Calculated properties

At the DFT (r2SCAN) level, NbCu₂GdSr₂O₈ (I4/mcm, no. 140) shows an effective mass of electrons of 1.10 m_e. At the r2SCAN+rVV10 level, Y₂Tl₂Te₃Se (P3m1, no. 156) shows an effective mass of electrons of 0.64 m_e. According to r2SCAN+rVV10, TiMgCs₂S₄ (Fddd, no. 70) has an effective mass of electrons of 2.40 m_e. At the r2SCAN+U level, VSb₃P₆O₂₄ (R3, no. 146) shows an effective mass of electrons of 0.79 m_e. At the DFT (r2SCAN) level, Cs2RbHg2F7 (I4/mmm) shows an effective mass of electrons of 0.54 m_e. At the r2SCAN+rVV10 level, C₁₂H₁₅NO₄ (P1̄, no. 2) shows an effective mass of electrons of 19.00 m_e. According to DFT (r2SCAN), Cd₃Cs₄F₁₀ (I4/mmm, no. 139) has an effective mass of electrons of 0.53 m_e. According to r2SCAN+rVV10, C₁₀H₁₂N₂O₂S (P1̄, no. 2) has an effective mass of electrons of 5.60 m_e. According to r2SCAN+U, SrCuNi2F8 (Cmmm) has an effective mass of electrons of 30.00 m_e. At the DFT (r2SCAN) level, NbAc₂LiO₆ (P2₁/c, no. 14) shows an effective mass of electrons of 2.10 m_e. At the r2SCAN+rVV10 level, C₆H₁₆MgO₈ (P2₁/c, no. 14) shows an effective mass of electrons of 5.10 m_e. At the DFT (r2SCAN) level, KCu₇CdO₈Se₂Cl₉ (C2/m, no. 12) shows an effective mass of electrons of 5.90 m_e. At the r2SCAN+U level, Co₂Sr₂O₅ (Cm, no. 8) shows an effective mass of electrons of 12.00 m_e. According to r2SCAN+rVV10, C₁₀H₈CdCl₄N₂ (P2₁/c, no. 14) has an effective mass of electrons of 5.20 m_e. According to DFT (r2SCAN), PuZnSrO₅ (C2/c, no. 15) has an effective mass of electrons of 7.00 m_e. According to r2SCAN+rVV10, CdAgNa₂Cl₅ (Cmc2₁, no. 36) has an effective mass of electrons of 0.40 m_e. According to DFT (r2SCAN), LaPb₂SbO₆ (R3̄, no. 148) has an effective mass of electrons of 0.47 m_e. According to r2SCAN+rVV10, YTlGeBr₆ (P312, no. 149) has an effective mass of electrons of 1.20 m_e. At the DFT (r2SCAN) level, Al₄ZnCa₃O₁₀ (Pca2₁, no. 29) shows an effective mass of electrons of 0.46 m_e. According to DFT (r2SCAN), TbNaO₂ (I4₁/amd, no. 141) has an effective mass of electrons of 0.40 m_e. According to r2SCAN+rVV10, BiAu₂K₄As (Amm2, no. 38) has an effective mass of electrons of 0.35 m_e. At the r2SCAN+rVV10 level, Tl₆SBr₄ (P4/mnc, no. 128) shows an effective mass of electrons of 0.36 m_e. At the r2SCAN+rVV10 level, C₆H₁₅NO₈ (P2₁, no. 4) shows an effective mass of electrons of 7.80 m_e. At the DFT (r2SCAN) level, KGdO2 (R-3m) shows an effective mass of electrons of 0.80 m_e. At the r2SCAN+rVV10 level, BeHg₃Te₄ (I4̄2m, no. 121) shows an effective mass of electrons of 0.05 m_e. At the r2SCAN+U level, NbMnSr₂O₆ (I4/mmm, no. 139) shows an effective mass of electrons of 0.54 m_e. At the DFT (r2SCAN) level, KBe₂BO₃F₂ (R3̄c, no. 167) shows an effective mass of electrons of 0.59 m_e. At the r2SCAN+rVV10 level, CH₃KN₂O (Pbca, no. 61) shows an effective mass of electrons of 0.74 m_e. According to r2SCAN+rVV10, As₂S₃O₁₂ (P2₁/c, no. 14) has an effective mass of electrons of 2.40 m_e. At the DFT (r2SCAN) level, KNa3Au2As2 (Pm) shows an effective mass of electrons of 0.22 m_e. According to r2SCAN+rVV10, AgCsHBr₃ (C2/m, no. 12) has an effective mass of electrons of 0.57 m_e. At the r2SCAN+rVV10 level, C₁₅H₁₃Cl₂N₅Zn (C2/c, no. 15) shows an effective mass of electrons of 7.30 m_e.